Calculated properties

InGa6P4As3 [Cm], neutral P vacancy (site 2 of 4), 42-atom cell by HISS (remark: doubtful) => calculated maximum bandgap in the neighbourhood of the Fermi energy 0.526 eV, M_tot per cell 0.500 Bohr magnetons, highest spin moment of any atom 0.059 Bohr magnetons
Y6MnSn2, (10-10) film, about 14 Å thick, orientation given in the ordered crystal's axes, with germanium in place of the outermost tin by HSE06 hybrid DFT => density of states within about 0.2 eV of the Fermi energy 0.415 states/eV per atom, near-EF spin polarization -60.02 %, highest spin moment of any atom 4.114 Bohr magnetons
ordered Cs0.5K1.5TeCl4I2 [P-4m2] by HSE06 hybrid DFT => onset energy of strong light absorption (abs. coeff. 10/μm) 2.764 eV, reflectance R at λ = 589 nm 16.65 %, refractive index at a wavelength of 589 nm 2.379, k at 589 nm 0.000, refractive index at a wavelength of 193 nm 1.705, k at 193 nm 1.025
ordered Cs0.5Rb1.5CuAs [Pm], neutral Rb vacancy defect (Vac_Rb) (next to 4 As, 2 Cs, 4 Cu and 5 Rb), 32-atom cell, μi = μi(pure element) by N12 (remark: doubtful: it includes the strain energy of another functional's geometry) => energy of formation 0.61 eV
NaCaLuH6 [P-6], neutral O interstitial, 54-atom cell, from the pure elements by r2SCAN meta-GGA => energy of formation -3.68 eV
LaRh2GaGe [I4mm], Si-on-Ga substitution (Si_Ga), on 1 of 5 sublattice sites by HISS => density of states within about 0.4 eV of the Fermi energy 0.337 states/eV per atom
Y2ZrZn3 [P-3m1] by HSE06 hybrid DFT => density of states within about 0.4 eV of the Fermi energy 0.687 states/eV per atom
ordered Ta0.5Nb1.5C [Pmn21], neutral antisite Nb on the Ta sublattice (Nb_Ta), supercell of 24 atoms by DFT (PBEsol) => density of states within about 0.4 eV of the Fermi energy 0.436 states/eV per atom
VSn3S6Se2 [Cm], neutral Cu at an interstitial site (Cu_i), 24-atom cell, μi = μi(pure element) by r2SCAN+D3(BJ)-ATM (remark: doubtful: it includes the strain energy of another functional's geometry) => energy of formation -1.25 eV
(010)-oriented NbW4Mo surface [Amm2], thickness t = 7.9 Å by r2SCAN meta-GGA => surface energy 3.88 J m-2
Ga4N3As [Pm], neutral N vacancy defect (Vac_N) (site 3 of 3), supercell of 32 atoms by r2SCAN meta-GGA => average outward displacement of the defect's nearest neighbors 0.002 angstrom, largest host-atom relaxation distance 0.580 angstrom
TiNb12Al3 [Pmmm] by HISS => density of states within about 0.4 eV of the Fermi energy 0.859 states/eV per atom